Compound & Space group & Case & Theory & Result \\
\hline
BaCu$_2$TiS$_3$Se & No. 1 & - & DFT-PBEsol & bulk modulus B 47 GPa \\
BaAg$_2$PtSi & No. 107 & - & PET-OMAD-S (machine-learned potential) & isotropic shear modulus μ (Hill approximation) 29.32 GPa; Young's modulus (Voigt–Reuss–Hill average) 78.43 GPa; C11 112.3 GPa; C12 48.75 GPa; C13 72.26 GPa; C33 122.2 GPa \\
ordered VW$_{0.5}$Mo$_{0.5}$ & No. 225 & constrained to the Ta$_2$WMo lattice & DFT (r2SCAN) & minimum optical phonon frequency ω$_{min}$ at the Γ point (imaginary modes negative) 135.6 cm-1 \\
AuAlSe$_2$ & No. 115 & - & r²SCAN+rVV10 & minimum optical phonon frequency ω$_{min}$ at the Γ point (imaginary modes negative) -103.1 cm-1 \\